Task: estimate the PBE0-D3(BJ)//ωB97X-D3(BJ) result for the reaction BH2(SiH3)(g) → BH(SiH3)(g) + H(g) (remark: not checked against measurements).
Answer: bond dissociation energy D_0 4.14 eV

Task: estimate the scalar-relativistic r²SCAN result for an isolated neutral Ni–Bi atom pair (lowest-lying state found, measured from the free-atom dissociation limit) (remark: not checked against measurements).
Answer: pair interaction energy at an interatomic distance of 0.8 Å 504.2 eV and pair interaction energy at an interatomic distance of 0.9 Å 311.4 eV

Q: What does HSE06 on r²SCAN geometries give for an In atom (bonded to 5 O; to 6 O without the defect; 2.68 Å from the defect) at an O vacancy (charge +2; the missing O was bonded to 1 In, 2 Ga and 1 Zn; nearest metals Ga at 2.1 Å, Ga at 2.2 Å, In at 2.7 Å, Ga at 3.0 Å and Zn at 3.1 Å) in amorphous indium gallium zinc oxide with an atomic ratio of In:Ga:Zn = 2:1:1 (remark: such values missed their lab check, which had only other elements; a learned potential made the glass; includes a lasting rearrangement of the glass)?
A: The ¹¹⁵In quadrupole coupling C_Q (eQV_zz/h) is 284 MHz.

Task: estimate the rev-vdW-DF2//r²SCAN+rVV10 result for the reaction 1/2 I2(g) → I(surface) on initially bare Cu(110), after adsorbing 5.6 I per nm² (0.72 nm² cell) (remark: r2SCAN+rVV10 missed its lab check).
Answer: mean ΔE_rxn from zero up to this coverage -1.92 eV and mean energy of reaction for raising the coverage from 2.8 per nm² to this value -1.88 eV

Q: What does r²SCAN+rVV10 give for polar orthorhombic (Pca21) HfO2 with Mg on 3.12% of the cation sites and compensating vacancies on 1.56% of the O sites (coherently strained (111) film, +2% biaxial, disorder represented by one Hf31MgO63 quasirandom cell, single ferroelectric domain, 1-axis long, 3-axis parallel to the fluorite-referenced polarization)?
A: The clamped-ion piezoelectric coefficient e33 is 0.57 C m⁻², the e33^int is -1.81 C m⁻² and the clamped-ion component C33 of the elastic tensor is 431 GPa.

Task: estimate the r²SCAN+rVV10 result for an anatase cell of 8 TiO2 units with 1 Y and 1 Sb occupying Ti positions (lowest-energy configuration found, zero stress, space group P1, axes of the ideal anatase cell with a ≤ b) (remark: not checked against measurements; functionals disagree on whether it's polar; the cell is polar, so this may be a frozen ferroelectric's response; includes local shifts around the defects).
Answer: formal-charge ionic polarization 6.6 μC cm⁻²

Q: What does LAK on r²SCAN geometries give for a Zn atom (bonded to 4 O at 1.96 to 2.01 Å) in amorphous InGaZnO4 of low density (5.24 g/cm³) (defect-free, quenched sample 8) (remark: such values missed their lab check; a learned potential made the glass)?
A: The nuclear quadrupole coupling constant C_Q of ⁶⁷Zn is 23.4 MHz.

Q: What does HSE06-D3(BJ)//r²SCAN+rVV10 give for the reaction C2H3O2* + H2 → AcOH + H* at a full inhibitor layer of acetic acid (bound by AcOH + OH* → C2H3O2* + H2O; 6.7 per nm²) on a-HfO2 with an OH site density of 6.7 sites/nm² (1.19 nm² of surface per supercell) (remark: r2SCAN+rVV10 missed its lab check on layers' densities and losses; an approximate top, which may be no true saddle; an unconfirmed saddle; one patch of a glass that a learned potential made)?
A: The transition-state energy relative to the adsorbed state is 1.94 eV and the ΔETS (vs. separated reactants) is 1.83 eV.

Q: What does LDA on r²SCAN geometries give for 1/3[-12-10](10-10) slip in hexagonal gallium(III) phosphide [P63mc, hexagonal] (short-spacing cut, adjacent atomic layers separated by 1.11 Å) (remark: not checked against measurements)?
A: The unstable stacking fault energy γ_usf with in-plane relaxation also allowed is 1864 mJ/m².

Task: estimate the r²SCAN+rVV10 result for the reaction Al-O + H2O → Al-OH + H-O of one molecule with one Al-O bond in vitreous Al2O3 (at the TS geometry, for one 1.79 Å bond chosen as representative, with 4 O around the Al under attack and 3 Al around the leaving O, at 125° and 134° to the bond) (remark: a learned potential made the glass; other bonds change too; the attacked bond doesn't fully break).
Answer: ν_imag (rest of the glass frozen) 490 cm-1, leaving-group distance d(Al–O_lg) at the attacked Al 1.91 Å, d(Al–O) between the attacked atom and the O from the molecule 1.93 Å, distance between the O of the molecule and the transferred H 2.45 Å and interatomic distance between the departing O and the migrating H 0.98 Å

Q: What does HSE06-D3(BJ)//r²SCAN+rVV10 give for the reaction O-[C4H12NSi]* + MoOCl4 → O-MoCl4(O[C4H12NSi])* at a full inhibitor layer of bis(dimethylamino)dimethylsilane (bound by SiMe2(NMe2)2 + H* → SiC4H12N* + C2H7N; 2.1 per nm²) on amorphous SiO2 with 4.1 OH per nm² (1.45 nm² cell) (remark: not checked against measurements; its electronic state is in doubt; one patch of a glass that a learned potential made; the slab has a lower form)?
A: The ΔETS (vs. separated reactants) is 1.33 eV.

Q: What does r²SCAN+rVV10 give for a rutile cell of 16 TiO2 formula units with 2 Ti replaced with Al and 1 O atom removed (lowest arrangement found, (110) film strained 50% of the way to the lattice of MoO2, space group Cm) (remark: not checked against measurements; the rutile cell can't hold a distortion that may lower it; for one orientation of the dopants)?
A: The E(strained) − E(stress-free) is 46.9 meV per formula unit, the mean in-plane stress (positive for tension) is 0.1 GPa, the strain applied to the film plane via the basal-plane lattice parameter (tension positive) is 3.06 % and the εin-plane imposed through lattice constant c (tensile strain positive) is -2.72 %.

Task: estimate the r²SCAN on r²SCAN+rVV10 geometries result for a free-standing (110) film of 8 cation layers cut from polar orthorhombic (Pca21) Hf0.5Zr0.5O2 (polar axis c, Hf and Zr in alternate planes, at +1.5% biaxial strain, bare) (remark: not checked against measurements).
Answer: specific surface energy (mean of both faces, relative to the equally strained crystal) 1.65 J m⁻², energy above the unstrained bulk P21/c phase 555.4 meV per cation, ΔE_bulk of the parent crystal at the same strain vs. the strain-free m-phase (P21/c) 68.7 meV per cation and abs. face-to-face vacuum-level offset 0.00 eV

Q: What does GGA-PBEsol give for the zinc-blende phase of Al0.67Sc0.33N in which beryllium substitution for 18.8% of the cations is compensated by vacancies on 6.25% of the nitrogen sublattice (σ = 0, single SQS configuration, Al23Sc16Be9N45) (remark: not checked against measurements)?
A: The lattice parameter a is 4.484 Å.

Q: What does PBE0-D3(BJ)//ωB97X-D3(BJ) give for the gas-phase dissociative ionization e⁻ + YH(OEt)2 → YH(OEt) + OEt⁺ (rearranged) + 2 e⁻ (remark: not checked against measurements)?
A: The 0 K thermochemical limit for the reaction is 11.06 eV.

Q: What does RPBE at r²SCAN's lattice give for interstitial O (O(i)) in rutile stannic oxide [P42/mnm, tetragonal] (charge state 0, C2 symmetry)?
A: The length of the defect's O-O bond is 1.517 Å.

Task: estimate the ωB97M-V//ωB97X-D3(BJ) result for the gas-phase dissociation Ir(acac)(cod)⁻ → Ir(acac)⁻ + cod (acac: acetylacetonato, cod: 1,5-cyclooctadiene) (remark: not checked against measurements; a ground state's spin is unsure).
Answer: 0 K dissociation energy 4.52 eV

Q: What does LAK with a full core hole on r²SCAN geometries give for an O atom (of a hydroxyl; neighbours Ga at 1.87 Å (which has 4 O), Ga at 1.95 Å (5 O); H at 1.002 Å; 1.0 Å from the defect) at interstitial H (charge +1; as a hydroxyl; nearest metals Ga at 2.4 Å, Ga at 2.4 Å, Ga at 2.7 Å, Ga at 2.7 Å and Ga at 2.7 Å) in amorphous-phase Ga2O3 (spectrum broadened by 1 eV, photon energies calibrated using the experimental ZnO peak) (remark: such values missed their lab check; a learned potential made the glass)?
A: The O K-edge onset energy (σ = 0.25 Mb) is 534.08 eV, the E_centroid (O K-edge XAS, 528–548 eV) is 539.84 eV, the photon energy of the 1st of 3 absorption maxima at the oxygen K edge is 537.5 eV, the position of the 2nd of 3 oxygen K-edge absorption peaks is 540.0 eV and the E_peak (O K-edge absorption, peak 3 of 3) is 544.7 eV.

Q: What does B2GP-PLYP-D3(BJ)//ωB97X-D3(BJ) give for the ion-pair process e⁻ + IrH(CO)4 → [IrH(CO)3]⁻ + [CO]⁺ + e⁻ (gas phase) (remark: not checked against measurements)?
A: The 0 K thermochemical limit for the reaction is 13.91 eV.

Q: What does r²SCAN give for Hf2PdH2 [I4/mmm] (r2SCAN structure)?
A: The ballistic conductance per unit area across the (001) plane is 0.820 ×10¹⁵ S/m², the ballistic conductance per unit area across the (100) plane is 0.876 ×10¹⁵ S/m², the ballistic conductance per unit area across the (110) plane is 0.862 ×10¹⁵ S/m², the ballistic conductance per unit area across the (101) plane is 0.885 ×10¹⁵ S/m² and the ballistic conductance per unit area across the (111) plane is 0.874 ×10¹⁵ S/m².

Task: estimate the r²SCAN + T-matrix and Boltzmann transport result for W on Ge's site in diamond-cubic Ge [Fd-3m] (neutral, 2 unpaired electrons, 1e20 defects/cm³) (remark: this method missed its lab check; leaves out scattering by the defect's spin or reorientation).
Answer: kL (T = 200 K) 50.6 W/m·K, kL (T = 400 K) 28.7 W/m·K and kL (T = 600 K) 20.2 W/m·K

Task: estimate the binary-encounter-Bethe (BEB) theory on Hartree-Fock orbitals with an ωB97M-V threshold result for gaseous Rh(EtCp) (name: (ethylcyclopentadienyl)rhodium) (remark: not checked against measurements; Hartree-Fock's electronic state may differ from DFT's).
Answer: electron-impact total ionization cross section (TICS) at 8 eV 0.390 Å², electron-impact total ionization cross section (TICS) at 10 eV 1.27 Å², electron-impact total ionization cross section (TICS) at 12 eV 2.45 Å², electron-impact total ionization cross section (TICS) at 15 eV 4.76 Å², electron-impact total ionization cross section (TICS) at 20 eV 9.41 Å² and electron-impact total ionization cross section (TICS) at 30 eV 16.1 Å²

Task: estimate the r²SCAN+rVV10 result for a surface Si atom (bonded to 4 Ni, and to O and Ru of the adsorbate; 0.2 Å above the adsorbate-free surface's top heavy atom) beside reacted RuO4 (split into O3Ru (on Ni and Si) and O (on Si)) on bare NiSi(010), in the setting Pnma, whose b is the shortest axis (coverage 0.89 per nm²) (remark: the thin slab distorts; the surface is metastable, as it has a lower form; other products may be lower).
Answer: minimum bond distance r_min(Si–Ni) 2.23 Å, maximum bond distance r_max(Si–Ni) 2.63 Å, Si–O bond length to the adsorbate 1.60 Å and Si–Ru bond length to the adsorbate 2.41 Å

Q: What does HSE give for an In atom (bonded to 4 As at 2.65 to 2.68 Å; 2.6 Å into the In0.5Ga0.5As from the interface) in a stack of Al2O3 on In0.5Ga0.5As(110) (remark: one small model of the interface; the alloy is an ordered stand-in)?
A: The In IAO charge (ground state) is 0.26 e.

Q: What does harmonic transition-state theory on rev-vdW-DF2 give for the H-transfer step from adsorbed SiHBr3 to the W(110) surface, SiHBr3* → SiBr3* + H* (remark: this method missed its lab check on barriers; it probably has a faster way to split; the saddle is mainly another motion than the bond's breaking)?
A: The log10 k_fwd (s⁻¹) at 200 °C is 10.0, the log10 k_fwd (s⁻¹) at 300 °C is 10.4, the log10 k_fwd (s⁻¹) at 400 °C is 10.6, the log10 of the backward rate constant in site⁻¹ s⁻¹ at 300 °C and unit coverages is -8.5 and the log10 of the reactive sticking probability at 300 °C is 0.0.

Q: What does r²SCAN give for As on C's site at the coherent twin boundary on (111) in C [Fd-3m] (charge +1)?
A: The Bader charge on As at the site closest to the fault plane is 1.69 e, the nearest-neighbour distance of As at the site closest to the fault plane is 1.766 Å, the arsenic Bader net charge away from the fault (bulk-like site) is 1.72 e and the As nearest-neighbour distance far from the fault plane is 1.763 Å.

Task: estimate the transition-state theory with Eckart tunneling on PW6B95-D3(BJ)//ωB97X-D3(BJ) result for the gas-phase reaction HfCp2Cl2 + SiH(OSiH3)3 → HfHCp2Cl + SiCl(OSiH3)3 (second reactant: a molecular model of a hydride; surface modeled: silica) (remark: not checked against measurements; part of the path wasn't followed, so the barrier may be higher).
Answer: log10 rate constant (cm3 molecule-1 s-1, 100 °C, high-P limit) -27.9, log10 rate constant (cm3 molecule-1 s-1, 200 °C, high-P limit) -25.5, log10 rate constant (cm3 molecule-1 s-1, 300 °C, high-P limit) -23.9 and log10 rate constant (cm3 molecule-1 s-1, 400 °C, high-P limit) -22.8

Q: What does r²SCAN-D4//ωB97X-D3(BJ) give for gaseous Mo(O)H⁻ (quintet, anion of: hydridooxomolybdenum) (remark: a ground state's spin is unsure)?
A: The electronic energy of the triplet state with respect to the quintet state is 0.25 eV.

Q: What does rev-vdW-DF2 give for the reaction CH2CCHCH* + O* → CHCHCCH* + OH* on Ru(10-15) (remark: not checked against measurements)?
A: The reaction energy with each species adsorbed separately is 0.11 eV.

Q: What does HSE give for O-deficient site (V_O) with added N close to the a-HfO2/a-InGa3Zn2O8 interface (5.8 Å deep in a-HfO2, measured from interface 1) (remark: one site in one model; a metastable level; includes a wider rearrangement of the stack; this method missed its lab check)?
A: The (+4/+3) charge transition level above the VBM of amorphous InGa3Zn2O8 is 2.70 eV, the (+3/+2) charge transition level above the VBM of amorphous InGa3Zn2O8 is 2.12 eV and the (+1/0) charge transition level above the VBM of amorphous InGa3Zn2O8 is 2.50 eV.

Task: estimate the r²SCAN + Landauer transport result for the C54 TiSi2(001) / 7.7 N atoms per nm² / bcc Mo(110) junction (listed from the bottom up, matched at 4:11 surface cells, strained by up to 2%, each crystal's close-packed rows turned from the last one's by 13°, with a the shortest axis and c the longest) (remark: this method missed its lab check on sharp joins of pure metals; an idealized interface; a lower structure may exist).
Answer: AR 1.96 fΩ m², avg. electron reflectance as seen from the bottom TiSi2 side 43.6 %, average electron reflection coefficient, incident from the top Mo 73.9 % and specific Landauer conductance (per unit area) 0.3003 ×10¹⁵ S/m²

Q: What does scalar-relativistic ωB97M-V give for an isolated pair of neutral Mo and Ta atoms (lowest electronic state found, relative to the separate atoms) (remark: not checked against measurements; lacks spin-orbit coupling, which matters here)?
A: The pair interaction energy at an interatomic distance of 1.1 Å is 125.7 eV, the pair interaction energy at an interatomic distance of 1.2 Å is 74.24 eV, the pair interaction energy at an interatomic distance of 1.3 Å is 42.72 eV, the pair interaction energy at an interatomic distance of 1.4 Å is 23.33 eV, the pair interaction energy at an interatomic distance of 1.5 Å is 11.61 eV and the pair interaction energy at an interatomic distance of 1.6 Å is 4.822 eV.